When a tantalum interstitial defect in α-aluminum(III) oxide (charge +1, spin 1, about S6 symmetry, nucleus: O with 4 Al at 1.82 to 1.98 Å, 4.48 Å from the atom with the most spin, mean of 6 alike) is calculated with r2SCAN on HSE06 geometries (remark: in a test radical the isotropic part was over 25% off the all-electron value), the ¹⁷O isotropic hyperfine coupling constant is -0.61 MHz and the axial component of the ¹⁷O hyperfine tensor, (A∥ − A_iso)/2 is -0.17 MHz.
When the complex formed by a hydrogen interstitial defect and tungsten incorporated on the hafnium sublattice in monoclinic hafnium(IV) oxide in P21/c (charge +1, spin 1, about C1 symmetry, nucleus: O with 1 W at 2.12 Å and 3 Hf at 2.15 to 2.27 Å, 2.12 Å from the atom with the most spin) is calculated with HSE06, the ¹⁷O isotropic hyperfine coupling constant is -0.53 MHz, the axial component of the ¹⁷O hyperfine tensor, (A∥ − A_iso)/2 is -2.78 MHz, the eQV_zz/h at the ¹⁷O nucleus is -1.84 MHz, the ηQ is 0.39, the spin density integrated over the atom's Voronoi cell is 0.059 electrons and the integrated p spin density inside the atomic PAW sphere is 0.017 electrons.